Relaxed structures from a DFT study of a Si vacancy near the interface of HfO2/SiO2 on Si(110)

They can include metastable forms and reference structures, such as a clean host or a free molecule. Learned potentials proposed many of the starting structures, and made any amorphous part.

A periodic cell (H4Hf34O130Si121, charge -1, net moment 1 μB), relaxed in r2SCAN:
289
Lattice="10.8885 0 0 0 11.549 0 -0.6497 0.8591 35.8661" pbc="T T T"
Si 2.335 5.868 0.179
Si 7.951 6.006 0.241
Si 6.629 7.976 0.239
Si 2.482 9.871 0.246
Si 6.686 3.966 0.311
Si 1.114 7.921 0.326
Si 7.831 10.035 0.309
Si 2.517 2.144 0.426
Si 1.161 0.234 0.527
Si 6.424 0.374 0.498
Si 8.031 2.049 0.459
Si 1.036 3.952 0.509
Si 3.842 5.978 2.087
Si 5.273 4.083 2.244
Si 9.254 5.989 2.248
Si 5.222 7.92 2.17
Si 3.8 9.811 2.227
Si 9.248 9.863 2.24
Si 3.846 2.194 2.346
Si 10.641 7.927 2.282
Si 5.097 0.218 2.374
Si 10.688 0.181 2.414
Si 9.357 2.108 2.356
Si 10.615 4.066 2.413
Si 2.492 6.007 4.121
Si 6.531 7.907 4.147
Si 6.546 0.198 4.218
Si 7.889 2.134 4.183
Si 2.45 2.179 4.246
Si 6.568 4.091 4.205
Si 7.921 6.011 4.189
Si 1.083 7.907 4.229
Si 2.469 9.807 4.202
Si 7.907 9.822 4.181
Si 1.149 0.205 4.282
Si 1.105 4.108 4.29
Si 5.17 0.216 6.121
Si 10.613 0.214 6.133
Si 3.844 2.168 6.137
Si 9.248 2.151 6.098
Si 5.187 4.1 6.121
Si 3.811 6.012 6.104
Si 9.238 6.01 6.146
Si 5.196 7.908 6.09
Si 3.841 9.818 6.128
Si 9.248 9.83 6.129
Si 10.607 4.09 6.2
Si 10.629 7.909 6.184
Si 1.166 0.21 7.968
Si 2.472 2.168 8.047
Si 7.85 2.164 7.992
Si 7.857 9.849 8.045
Si 6.484 0.222 8.057
Si 1.11 4.084 8.113
Si 6.496 4.1 8.079
Si 2.481 5.997 8.094
Si 7.873 6.022 8.071
Si 1.105 7.919 8.121
Si 6.481 7.931 8.056
Si 2.477 9.818 8.064
Si 9.332 2.138 9.786
Si 10.676 11.771 9.802
Si 9.336 6.027 9.922
Si 9.252 9.908 9.926
Si 3.745 2.159 10.029
Si 10.636 4.091 10.039
Si 5.128 7.936 10.008
Si 5.053 11.749 9.953
Si 5.167 4.051 10.057
Si 3.757 6.008 10.121
Si 10.618 7.985 10.054
Si 3.684 9.829 10.106
Si 8.114 1.933 11.727
Si 6.731 7.974 11.736
Si 6.52 11.785 11.737
Si 6.836 3.957 11.78
Si 7.973 5.983 11.784
Si 0.863 0.292 11.87
Si 2.265 2.184 11.908
Si 8.084 10.026 11.956
Si 0.963 4.113 12.107
Si 2.314 6.102 12.115
Si 2.259 9.901 12.121
Si 0.803 8.008 12.19
Si 9.564 0.35 12.856
Si 5.332 4.086 13.486
Si 5.136 0.432 13.617
Si 3.793 2.335 13.629
Si 5.409 8 13.612
Si 4.073 9.906 13.723
Si 4.025 6.029 13.79
Si 9.002 5.726 13.864
Si 10.492 3.93 14.13
Si 10.177 7.717 14.235
Si 9.871 1.665 14.695
H 5.935 0.59 14.854
H 7.909 5.675 14.881
O 6.447 8.282 14.87
O 9.052 8.664 15.037
O 3.271 2.818 15.162
O 5.633 3.96 15.161
O 3.549 5.516 15.331
O 0.472 1.304 15.383
O 0.529 7.674 15.356
O 3.994 9.601 15.368
O 0.423 4.384 15.546
Si 7.597 9.001 15.729
O 8.614 1.511 15.764
Si 4.132 4.055 15.841
O 0.451 10.267 15.764
O 7.425 10.632 15.808
Si 1.061 11.674 16.28
Si 0.761 8.826 16.45
O 2.667 11.501 16.433
Si 7.834 0.404 16.668
Si 3.364 10.053 16.752
Si 0.114 4.437 17.108
O 2.24 8.918 17.1
O 7.383 8.447 17.246
O 4.125 3.908 17.442
O 9.662 5.319 17.416
O 6.623 1.111 17.542
O -0.173 2.959 17.732
O -0.224 8.636 17.707
O 8.886 11.434 17.774
O 0.595 11.944 17.816
O 1.312 5.126 17.962
O 4.376 10.096 18.023
Si 0.556 1.817 18.581
O 7.221 5.866 18.567
Si 8.808 5.728 18.698
Si 6.591 1.691 19.079
O 2.03 2.245 19.103
Hf 6.984 7.932 19.078
O 7.335 3.103 19.231
O 9.129 7.303 19.171
Si -0.338 8.128 19.211
Hf 3.74 3.669 19.343
Si 1.402 5.6 19.53
O 4.887 7.998 19.562
Si 4.265 9.559 19.567
Hf 9.309 11.162 19.621
O 5.079 1.978 19.731
O 0.783 7.094 19.704
O 2.977 5.614 19.855
O 7.816 9.589 19.877
O 7.399 0.61 20.037
O -0.182 1.304 19.969
O 9.08 4.916 20.073
O 2.785 9.809 20.142
O 10.467 9.443 20.159
O 0.66 4.507 20.448
O 5.122 4.744 20.434
Hf 7.085 4.492 20.649
O 5.289 10.235 20.62
O 6.762 6.686 20.94
Hf 1.71 1.49 21.18
O 3.117 2.966 21.182
Hf 4.547 6.625 21.313
Hf 6.975 10.704 21.569
O 9.081 11.237 21.646
Hf 10.177 4.698 21.927
O 3.272 12.02 21.869
Hf 4.701 2.066 21.994
O 6.491 3.024 22.017
O 3.147 7.938 21.972
O 0.814 11.216 22.041
O 9.631 7.348 22.096
Hf 2.554 9.983 22.141
Hf 10.038 9.37 22.313
O 8.129 4.989 22.491
O 7.872 9.14 22.599
O 5.769 11.961 22.636
O 9.543 2.897 22.702
O 3.528 5.565 22.762
Hf 7.774 7.063 22.772
O 1.097 2.204 22.895
O 0.639 5.526 22.999
O 5.673 7.405 23.048
O 1.023 8.757 22.976
Hf 10.207 0.879 23.257
Hf 1.892 6.964 23.443
O 3.845 2.872 23.741
Hf 7.667 2.92 23.734
O 3.883 9.984 23.74
O 8.33 1.011 23.94
O 9.87 10.485 23.954
O 6.063 4.681 24.418
Hf 4.096 4.813 24.507
Hf 4.986 8.467 24.6
O 6.382 10.107 24.642
Hf 5.051 11.651 24.578
O 8.404 6.692 24.729
O 6.109 1.868 24.774
Hf 1.997 2.283 24.778
O 3.427 7.111 24.818
O 0.266 1.137 25.037
O 3.209 0.737 25.273
O 2.159 4.271 25.268
O 0.767 6.788 25.359
Hf 8.351 10.516 25.444
O 8.025 3.509 25.644
Hf 7.217 5.431 26.003
O 5.94 7.075 25.99
O 9.77 9.169 26.025
Hf 9.867 7.291 26.106
O 8.937 12.014 26.516
O 3.959 5.407 26.64
O 4.585 9.234 26.587
O 5.358 11.802 26.641
Hf 6.508 2.324 26.724
Hf 1.814 5.658 26.803
O 1.671 2.041 26.906
O 7.442 9.802 27.106
Hf -0.039 12.066 27.064
O 4.454 2.551 27.172
O 8.641 6.114 27.322
Hf 3.321 0.78 27.423
O 6.288 4.26 27.383
Hf 4.516 7.335 27.443
O 1.794 10.828 27.384
O 0.203 4.651 27.569
O 2.505 7.54 27.596
Hf 5.789 10.193 27.928
O -0.065 7.382 27.983
Hf 1.158 9.024 28.252
Hf 4.464 4.17 28.403
O 6.842 1.668 28.529
O -0.372 1.755 28.498
O 2.522 4.544 28.479
O -0.46 10.441 28.467
Hf 1.096 3.04 28.72
O 5.378 8.498 28.944
Hf 9.82 5.659 28.981
O 4.963 6.05 29.012
O 4.357 11.43 29.026
O 2.677 1.81 29.279
O 8.059 11.301 29.63
O 8.281 4.629 29.726
Si 9.519 10.623 29.808
Si 7.336 1.165 29.969
O 0.229 4.331 30.142
O 1.75 8.954 30.066
O 4.726 3.279 30.291
O 9.18 9.15 30.274
Hf 4.139 1.13 30.613
O 8.37 2.199 30.625
O 9.775 6.741 30.64
Hf 5.368 7.202 30.633
O 6.068 0.907 30.931
O -0.469 11.45 30.86
O 7.239 7.492 31.031
Si 8.185 3.748 31.071
Si 8.794 7.89 31.184
O 3.994 8.379 31.372
Si 2.399 8.47 31.49
O 0.416 2.295 31.64
Si 0.061 3.884 31.714
Si 5.197 4.031 31.701
O 4.82 5.575 31.694
O 6.796 3.898 31.878
O 1.788 7.025 31.893
Si -0.241 0.873 32.118
O 9.399 4.088 32.112
O 3.289 11.76 32.125
O 1.101 4.652 32.677
O 8.997 8.362 32.717
O 1.99 9.496 32.657
O 4.4 3.074 32.771
O 9.246 1.076 32.892
Si 2.267 11.013 33.14
O 0.842 11.765 33.104
Si 1.263 6.202 33.175
O -0.216 6.632 33.635
Si 9.544 7.691 34.063
Si 4.291 3.05 34.409
Si 8.894 1.143 34.464
O 2.235 6.437 34.469
O 2.72 10.93 34.704
O 8.056 2.483 34.849
O 8.36 6.906 34.836
O 2.742 3.067 34.873
O 5.047 4.408 34.899
H 5.077 8.808 34.913
O 8.11 11.324 34.862
O 4.964 1.681 34.965
O 10.206 8.842 34.986
O -0.579 1.271 35.192
H -0.559 4.646 35.234

A periodic cell (H4Hf34O130Si121, charge -2), relaxed in r2SCAN:
289
Lattice="10.8885 0 0 0 11.549 0 -0.6497 0.8591 35.8661" pbc="T T T"
Si 2.409 5.841 0.174
Si 6.76 3.942 0.342
Si 8.025 5.979 0.271
Si 1.184 7.895 0.32
Si 6.715 7.955 0.256
Si 2.55 9.85 0.252
Si 7.913 10.017 0.328
Si 6.5 0.355 0.505
Si 8.104 2.03 0.509
Si 2.592 2.118 0.457
Si 1.113 3.925 0.523
Si 1.232 0.211 0.559
Si 3.93 5.945 2.083
Si 5.308 7.89 2.181
Si 3.886 9.782 2.223
Si 5.357 4.048 2.272
Si 9.336 5.958 2.268
Si 10.726 7.895 2.28
Si 9.332 9.834 2.258
Si 5.183 0.188 2.38
Si 9.435 2.08 2.408
Si 3.93 2.161 2.369
Si 10.7 4.035 2.432
Si 10.77 0.153 2.454
Si 2.595 5.965 4.119
Si 6.639 0.166 4.224
Si 6.657 4.049 4.236
Si 8.006 5.974 4.21
Si 1.189 7.87 4.21
Si 6.617 7.873 4.162
Si 2.567 9.775 4.202
Si 7.998 9.789 4.203
Si 1.243 0.168 4.321
Si 2.544 2.14 4.27
Si 7.988 2.098 4.254
Si 1.204 4.07 4.301
Si 5.277 0.181 6.128
Si 3.916 5.955 6.107
Si 9.35 5.966 6.147
Si 5.285 7.871 6.105
Si 3.934 9.79 6.132
Si 9.363 9.794 6.139
Si 10.729 0.175 6.194
Si 3.927 2.118 6.169
Si 9.364 2.106 6.179
Si 5.292 4.039 6.16
Si 10.717 4.048 6.214
Si 10.738 7.868 6.152
Si 6.619 7.879 8.041
Si 6.633 11.739 8.036
Si 2.558 2.113 8.09
Si 8.019 2.104 8.12
Si 1.188 4.026 8.144
Si 6.64 4.022 8.102
Si 2.577 5.93 8.083
Si 7.988 5.961 8.068
Si 1.222 7.874 8.067
Si 2.57 9.799 8.065
Si 7.988 9.802 8.061
Si 1.212 11.717 8.092
Si 9.414 5.976 9.939
Si 5.229 7.883 9.948
Si 5.212 11.743 9.901
Si 9.402 2.046 10.045
Si -0.154 7.917 9.971
Si 3.874 9.82 10.037
Si 9.36 9.835 9.975
Si -0.104 11.707 10.015
Si 3.863 2.125 10.051
Si -0.184 4.029 10.081
Si 5.344 3.977 10.085
Si 3.937 5.914 10.05
Si 6.618 11.747 11.73
Si 8.064 5.927 11.828
Si 6.679 7.822 11.775
Si 2.314 2.066 11.885
Si 6.969 3.847 11.877
Si 1.224 7.952 11.883
Si 7.951 9.808 11.876
Si 2.521 5.984 11.975
Si 2.459 9.953 11.964
Si 8.24 1.825 12.082
Si 1.11 4.075 12.076
Si 0.906 11.733 12.12
Si 5.17 0.399 13.543
Si 5.406 4.041 13.526
Si 3.836 2.304 13.588
Si 5.319 7.957 13.653
Si -0.237 8.126 13.692
Si 4.068 9.908 13.718
Si 4.064 5.949 13.769
Si 9.319 6.139 13.786
Si 9.282 10.103 13.83
Si 10.623 4.167 14.08
O 9.854 2.765 14.302
Si 9.471 1.111 14.376
H 6.022 0.678 14.702
H 8.342 6.234 14.915
O 6.263 8.187 14.985
O 3.298 2.739 15.137
O 0.654 8.11 15.12
O 5.644 3.919 15.213
O 8.593 9.415 15.244
O 3.517 5.436 15.284
O -0.035 0.769 15.354
O 3.784 9.731 15.353
O 8.21 1.146 15.494
O 0.472 4.479 15.558
Si 4.115 3.993 15.828
Si 7.144 9.153 15.911
O 6.548 10.643 16.192
Si 0.68 9.017 16.441
Si 0.683 11.345 16.378
O 2.327 11.493 16.539
Si 7.432 11.922 16.669
Si 3.195 10.118 16.777
Si 0.096 4.423 17.102
O 2.147 8.923 17.172
O 7.164 8.406 17.343
O 4.058 3.888 17.439
O 9.631 5.27 17.471
O 6.44 1.329 17.563
O -0.165 2.906 17.633
O 10.55 8.453 17.571
O 8.551 11.369 17.711
O 0.239 11.83 17.937
O 1.286 5.078 18.004
O 4.245 10.169 18.025
Si 0.47 1.779 18.567
O 7.158 5.846 18.64
Si 8.751 5.72 18.722
Si 6.51 1.786 19.113
O 1.97 2.137 19.069
Si 10.473 8.125 19.127
O 9.049 7.305 19.174
Hf 6.913 7.938 19.174
O 7.29 3.169 19.295
Hf 3.651 3.712 19.335
Si 1.332 5.621 19.548
Hf 9.264 11.225 19.487
O 4.803 8.045 19.604
Si 4.191 9.616 19.559
O 0.693 7.104 19.691
O 5.005 2.056 19.784
O 2.908 5.667 19.881
O 7.766 9.618 19.885
O 7.336 0.672 20.007
O -0.292 1.415 19.994
O 10.409 9.481 20.024
O 9.032 4.942 20.121
O 2.72 9.848 20.172
O 5.04 4.774 20.433
O 0.619 4.511 20.47
O 5.236 10.309 20.579
Hf 7.014 4.553 20.686
O 6.67 6.706 20.992
Hf 1.628 1.514 21.158
O 3.016 2.996 21.162
Hf 4.451 6.652 21.314
Hf 6.936 10.766 21.514
O 9.044 11.269 21.554
Hf 10.115 4.669 21.933
O 3.191 12.06 21.897
Hf 4.617 2.102 21.976
O 3.076 7.972 22
O 0.741 11.243 22.015
O 6.403 3.079 22.051
O 9.538 7.419 22.062
Hf 9.96 9.414 22.22
Hf 2.478 10.016 22.151
O 8.087 5.029 22.527
O 7.785 9.197 22.585
O 5.706 12.005 22.622
O 9.448 2.886 22.707
O 3.434 5.594 22.768
Hf 7.715 7.119 22.794
O 1.008 2.244 22.879
O 0.934 8.786 22.946
O 0.532 5.576 23.005
O 5.601 7.425 23.077
Hf 10.134 0.886 23.221
Hf 1.803 7 23.445
O 3.77 2.91 23.734
Hf 7.591 2.928 23.737
O 3.81 10.013 23.751
O 8.253 0.994 23.929
O 9.789 10.489 23.892
O 5.996 4.708 24.436
Hf 4.028 4.846 24.503
Hf 4.905 8.492 24.603
O 6.306 10.126 24.647
Hf 4.997 11.675 24.552
O 8.342 6.759 24.747
O 6.05 1.895 24.784
Hf 1.931 2.301 24.754
O 3.344 7.132 24.831
O 0.214 1.125 25.009
O 3.159 0.769 25.259
O 2.092 4.291 25.265
O 0.694 6.824 25.371
Hf 8.298 10.553 25.399
O 7.969 3.533 25.642
Hf 7.165 5.46 26.003
O 5.879 7.094 25.998
O 9.754 9.244 26.019
Hf 9.807 7.36 26.115
O 8.884 12.035 26.499
O 3.904 5.423 26.642
O 4.518 9.247 26.602
O 5.301 11.818 26.63
Hf 6.458 2.35 26.726
Hf 1.761 5.679 26.793
O 1.618 2.052 26.887
Hf -0.091 12.066 27.041
O 7.397 9.816 27.07
O 4.412 2.568 27.183
O 8.592 6.149 27.324
Hf 3.278 0.794 27.403
O 6.24 4.287 27.39
O 1.754 10.84 27.373
Hf 4.468 7.349 27.451
O 0.154 4.669 27.561
O 2.455 7.551 27.603
Hf 5.751 10.205 27.906
O -0.12 7.42 27.989
Hf 1.127 9.044 28.254
Hf 4.41 4.188 28.406
O 6.826 1.677 28.519
O -0.416 1.758 28.479
O 2.469 4.558 28.47
O -0.493 10.453 28.47
Hf 1.051 3.043 28.702
O 5.369 8.506 28.938
Hf 9.784 5.679 28.968
O 4.91 6.066 29.023
O 4.319 11.443 29.011
O 2.642 1.828 29.266
O 8.039 11.307 29.632
O 8.262 4.631 29.721
Si 9.5 10.637 29.817
Si 7.318 1.174 29.959
O 0.203 4.347 30.124
O 1.737 8.97 30.067
O 4.696 3.298 30.297
O 9.172 9.168 30.307
Hf 4.116 1.143 30.591
O 8.357 2.2 30.625
O 9.755 6.748 30.638
Hf 5.358 7.217 30.632
O 6.045 0.922 30.914
O -0.482 11.466 30.861
O 7.227 7.513 31.044
Si 8.18 3.751 31.067
Si 8.786 7.897 31.2
O 3.991 8.402 31.365
Si 2.395 8.481 31.483
O 0.424 2.305 31.606
Si 0.061 3.893 31.694
Si 5.193 4.042 31.705
O 4.823 5.589 31.701
O 6.793 3.906 31.872
O 1.805 7.026 31.879
Si -0.225 0.889 32.111
O 9.4 4.089 32.104
O 3.298 11.755 32.106
O 1.122 4.645 32.648
O 9.005 8.344 32.738
O 1.986 9.498 32.658
O 4.424 3.083 32.79
O 9.284 1.109 32.915
Si 2.282 11.015 33.132
O 0.866 11.782 33.086
Si 1.296 6.189 33.161
O -0.182 6.615 33.621
Si 9.588 7.674 34.071
Si 4.359 3.036 34.429
O 2.279 6.41 34.447
Si 8.966 1.14 34.496
O 2.752 10.934 34.688
O 8.144 2.482 34.901
O 2.814 3.041 34.903
O 5.121 4.389 34.924
O 8.425 6.878 34.859
H 5.168 8.785 34.924
O 8.184 11.315 34.876
O 5.051 1.667 34.965
O -0.613 8.823 34.977
O -0.499 1.242 35.213
H -0.472 4.615 35.24

A periodic cell (H4Hf34O130Si121), relaxed in r2SCAN:
289
Lattice="10.8885 0 0 0 11.549 0 -0.6497 0.8591 35.8661" pbc="T T T"
Si 2.393 5.819 0.144
Si 8 5.952 0.212
Si 6.684 7.923 0.209
Si 2.533 9.822 0.243
Si 6.738 3.91 0.291
Si 1.172 7.87 0.311
Si 7.883 9.978 0.292
Si 2.564 2.082 0.417
Si 1.209 0.176 0.54
Si 6.478 0.315 0.487
Si 8.076 1.995 0.459
Si 1.095 3.896 0.453
Si 3.91 5.92 2.044
Si 5.285 7.863 2.139
Si 5.331 4.021 2.22
Si 9.313 5.93 2.211
Si 3.865 9.753 2.211
Si 9.312 9.802 2.219
Si 9.421 2.045 2.341
Si 3.909 2.129 2.329
Si 10.673 4.005 2.349
Si 10.701 7.866 2.257
Si 10.747 0.118 2.433
Si 5.158 0.156 2.365
Si 2.567 5.94 4.064
Si 6.601 7.848 4.11
Si 6.619 0.134 4.202
Si 2.519 2.105 4.226
Si 7.962 2.067 4.168
Si 1.184 4.039 4.203
Si 6.639 4.021 4.171
Si 7.987 5.947 4.151
Si 1.16 7.84 4.183
Si 2.538 9.742 4.18
Si 7.975 9.761 4.157
Si 1.22 0.134 4.297
Si 3.901 5.938 6.034
Si 5.261 7.848 6.043
Si 3.912 2.076 6.12
Si 9.344 2.075 6.068
Si 5.257 4.009 6.077
Si 10.696 4.017 6.095
Si 9.329 5.939 6.087
Si 10.714 7.85 6.127
Si 3.908 9.762 6.104
Si 9.328 9.759 6.096
Si 5.255 11.689 6.113
Si 10.695 11.687 6.163
Si 2.555 2.058 8.046
Si 7.961 2.062 7.961
Si 1.229 4.007 7.96
Si 6.586 3.978 8.014
Si 2.558 5.939 7.992
Si 7.938 5.924 7.987
Si 6.563 7.835 7.991
Si 1.215 7.877 8.038
Si 7.942 9.747 8.011
Si 6.6 11.69 8.039
Si 2.585 9.799 8.069
Si 1.192 11.687 8.06
Si 9.415 2.073 9.782
Si -0.159 4.017 9.81
Si 9.393 5.941 9.82
Si 5.19 3.949 9.933
Si 5.18 7.843 9.914
Si -0.156 7.858 9.946
Si 9.336 9.773 9.903
Si 3.855 5.874 9.978
Si -0.178 11.66 9.959
Si 5.319 11.742 10.028
Si 3.801 2.013 10.055
Si 3.896 9.819 10.07
Si 6.757 4.074 11.668
Si 8.026 6.024 11.691
Si 6.671 7.905 11.705
Si 8.235 2.297 11.754
Si 0.981 3.875 11.842
Si 7.995 9.86 11.837
Si 6.793 0.364 11.927
Si 2.208 1.901 11.909
Si 1.249 7.73 11.858
Si 2.514 5.793 11.959
Si 2.456 9.76 12.012
Si 0.818 11.458 12.077
Si 9.878 3.432 13.118
Si 5.349 4.053 13.474
Si 5.161 0.469 13.612
Si 3.754 2.33 13.562
Si 9.252 5.69 13.641
Si 5.431 8.005 13.649
Si 9.509 9.491 13.606
Si -0.102 7.53 13.737
Si 4.135 9.907 13.71
Si 4.082 5.976 13.79
H 8.319 5.785 14.803
H 5.742 0.712 14.943
O 6.47 8.427 14.868
O 0.507 1.238 15.085
Si 10.151 2.314 15.104
O 3.252 2.78 15.107
O 5.63 3.868 15.143
O 8.86 9.356 15.123
O 0.675 7.685 15.214
O 3.554 5.455 15.303
O 4.042 9.662 15.365
O 0.48 10.266 15.714
O 8.792 1.618 15.751
Si 4.122 3.986 15.832
Si 7.378 9.352 15.834
O -0.131 3.612 15.927
O 7.114 10.964 15.942
Si 1.067 11.715 16.142
Si 0.796 8.808 16.365
O 2.66 11.53 16.374
Si 7.864 0.643 16.713
Si 3.36 10.095 16.74
O 2.256 8.936 17.052
O 7.201 8.699 17.3
O 4.081 3.847 17.428
Si -0.27 4.22 17.394
O 9.373 5.245 17.465
O 0.528 0.597 17.592
O 6.724 1.44 17.575
O -0.209 8.55 17.595
O 8.868 11.509 17.771
O 1.021 5.021 17.951
O 4.314 10.165 18.054
O 10.331 2.927 18.322
O 7.044 6.006 18.595
Si 0.486 1.764 18.676
Si 8.622 5.822 18.747
O 1.954 2.267 19.129
O 9.019 7.405 19.071
Hf 6.85 8.03 19.112
Si 10.494 8.133 19.13
Si 6.604 1.83 19.161
O 7.345 3.232 19.384
Hf 3.688 3.692 19.36
Si 1.257 5.546 19.498
O 4.778 8.054 19.599
Si 4.193 9.632 19.608
Hf 9.203 11.124 19.636
O 2.841 5.554 19.733
O 0.666 7.057 19.66
O 5.076 2.06 19.772
O 7.758 9.632 19.934
O -0.088 1.015 20.013
O 7.357 0.667 20.056
O 10.422 9.44 20.091
O 8.951 5.108 20.157
O 2.727 9.902 20.199
O 0.544 4.515 20.504
O 5.027 4.831 20.489
O 5.261 10.276 20.639
Hf 6.988 4.59 20.776
O 6.698 6.786 20.998
Hf 1.684 1.467 21.232
O 3.069 2.971 21.19
Hf 4.512 6.702 21.401
Hf 6.93 10.763 21.626
O 9.045 11.265 21.66
Hf 10.096 4.775 21.976
O 3.082 7.98 22.003
O 3.244 12.039 21.951
Hf 4.645 2.116 22.053
O 6.417 3.093 22.095
O 9.582 7.38 22.131
O 0.778 11.198 22.141
Hf 2.508 10.004 22.218
Hf 10.015 9.403 22.322
O 8.049 5.052 22.582
O 7.825 9.191 22.626
O 9.492 2.947 22.725
O 5.731 12.01 22.677
O 3.473 5.605 22.795
Hf 7.73 7.138 22.833
O 1.054 2.202 22.927
O 0.968 8.764 23.024
O 0.584 5.545 23.055
O 5.611 7.44 23.107
Hf 10.161 0.905 23.295
Hf 1.835 6.979 23.495
O 3.794 2.915 23.775
Hf 7.628 2.958 23.782
O 3.841 10.008 23.806
O 8.287 1.044 23.964
O 9.805 10.494 23.968
O 6.013 4.715 24.481
Hf 4.05 4.861 24.557
Hf 5.026 11.685 24.625
Hf 4.939 8.502 24.678
O 6.347 10.129 24.678
O 6.074 1.904 24.818
Hf 1.957 2.306 24.816
O 8.357 6.771 24.783
O 3.387 7.129 24.856
O 0.226 1.153 25.07
O 3.186 0.771 25.307
O 2.121 4.295 25.314
O 0.73 6.813 25.398
Hf 8.324 10.526 25.49
O 7.998 3.546 25.683
O 5.901 7.102 26.044
Hf 7.185 5.466 26.05
O 9.789 9.222 26.079
Hf 9.84 7.338 26.151
O 8.903 12.03 26.549
O 3.924 5.432 26.685
O 4.551 9.255 26.653
O 5.343 11.815 26.68
Hf 6.485 2.355 26.766
O 1.645 2.05 26.937
Hf 1.774 5.682 26.854
O 7.419 9.787 27.135
Hf -0.064 12.07 27.093
O 4.436 2.568 27.208
O 6.263 4.291 27.428
O 8.618 6.144 27.36
O 1.779 10.845 27.412
Hf 3.304 0.794 27.459
Hf 4.493 7.349 27.508
O 0.173 4.647 27.597
O 2.487 7.56 27.632
O -0.066 7.379 28.01
Hf 5.779 10.205 27.98
Hf 1.146 9.042 28.274
Hf 4.43 4.185 28.436
O -0.39 1.749 28.535
O 2.489 4.562 28.519
O -0.477 10.443 28.489
O 6.839 1.687 28.561
Hf 1.075 3.04 28.749
Hf 9.802 5.661 29.005
O 5.385 8.506 28.995
O 4.928 6.061 29.069
O 4.347 11.446 29.06
O 2.674 1.83 29.308
O 8.053 11.311 29.653
O 8.273 4.632 29.766
Si 9.506 10.62 29.83
Si 7.337 1.177 29.996
O 1.76 8.976 30.083
O 0.212 4.335 30.162
O 4.738 3.295 30.308
O 9.144 9.147 30.281
Hf 4.142 1.148 30.644
O 8.377 2.2 30.659
O 9.78 6.746 30.661
Hf 5.367 7.2 30.686
O -0.457 11.423 30.881
O 6.07 0.917 30.959
Si 8.193 3.748 31.108
O 7.239 7.477 31.087
Si 8.793 7.888 31.204
O 4.003 8.395 31.409
Si 2.406 8.473 31.498
O 0.434 2.284 31.63
Si 0.07 3.872 31.726
Si 5.211 4.028 31.724
O 4.824 5.569 31.75
O 6.807 3.897 31.92
O 1.812 7.01 31.867
Si -0.21 0.861 32.12
O 9.414 4.077 32.148
O 3.309 11.732 32.135
O 1.134 4.63 32.674
O 9.031 8.368 32.731
O 1.975 9.477 32.679
O 4.421 3.025 32.765
O 9.284 1.066 32.902
Si 2.285 10.993 33.147
O 0.873 11.77 33.12
Si 1.306 6.183 33.15
O -0.164 6.623 33.629
Si 9.588 7.671 34.056
Si 4.334 2.985 34.401
O 2.294 6.409 34.437
Si 8.932 1.099 34.468
O 2.76 10.903 34.705
O 8.412 6.858 34.816
O 8.145 11.275 34.842
O 8.099 2.441 34.852
O 2.788 2.994 34.869
O 5.09 4.344 34.891
H 5.128 8.764 34.886
O 5.015 1.62 34.958
O 10.243 8.812 34.997
O -0.558 1.205 35.233
H -0.478 4.582 35.163
